Calculated properties

reduced-density amorphous InGaZnO$_4$ (ρ = 5.24 g cm⁻³), O atom (neighbours In at 2.07 Å (which has 5 O), In at 2.11 Å (5 O), In at 2.12 Å (6 O)), non-defective cell, melt-quench realization 1, spectrum broadened by 1 eV, photon energies calibrated using the experimental ZnO peak by LAK with a full core hole on r2SCAN geometries (remark: such values missed their lab check; a learned potential made the glass) → O K-edge absorption onset at a cross section of 0.25 Mb 531.21 eV, center of gravity of the O K-edge absorption from 528 to 548 eV 538.29 eV, O K-edge XANES peak energy (peak 1 of 4) 532.8 eV, hν at the 2nd of 4 O K-edge absorption maxima 534.6 eV, energy position of peak 3 of 4 in the O K-edge absorption spectrum 538.6 eV, O K-edge XAS peak position (4th of 4 peaks) 543.6 eV